Computed values

| Formula | Symmetry | System | Theory | Result |
|---|---|---|---|---|
| CoWP | Pnma | +1.2% biaxial strain in the (001) plane | DFT-PBE | lattice constant a 5.859 Å; lattice constant b 3.804 Å; lattice constant c 6.690 Å; density 12.19 g/cm³; mean distance to the nearest neighbour 2.262 Å; shortest distance from Co to its first shell of neighbours 2.206 Å |
| C2SiTa | P3m1 | under biaxial strain of +1% in the (0001) plane | DFT-PBE | lattice constant a 3.254 Å; lattice constant c 16.48 Å; density 7.687 g/cm³; mean distance to the nearest neighbour 1.973 Å; shortest distance from Ta to its first shell of neighbours 2.050 Å; longest distance from Ta to its first shell of neighbours 2.165 Å |